First-principles data

Formula & System & Functional & Remark & Solution energy (taking up hexagonal La2O3 and giving off monoclinic HfO2) [eV per La] & Change on doping in the vacuum-level step (face near the dopants minus far face) [eV] \\
\hline
t-HfO₂ (101) slab in vacuum (P42/nmc, 6 cation layers) & indexed on a 3.6 × 3.6 × 5.2 Å cell, 1×2 cell, bare, doped with 2 La for Hf and 1 O vacancy per 89 Å² cell, dopants in the outermost cation layer & LDA on r²SCAN+rVV10 geometries & not checked against measurements; the doped film is only metastable & -1.557 & -0.60 \\